DFT results

With r2SCAN on HSE06 geometries, we obtain for a hydrogen–zirconium defect pair (H(i)–Zr(Al)) in wurtzite aluminum nitride (space group P63mc, hexagonal) (charge -1, spin 1/2, about Cs symmetry, nucleus: N with 3 Al at 1.81 to 1.90 Å and 1 Zr at 2.09 Å, 2.09 Å from the atom with the most spin, mean of 2 alike) (remark: in a test radical the isotropic part was over 25% off the all-electron value) an a_iso(¹⁴N) of 6.03 MHz and a nitrogen-14 anisotropic hyperfine parameter (A∥ − a)/2 of 1.80 MHz.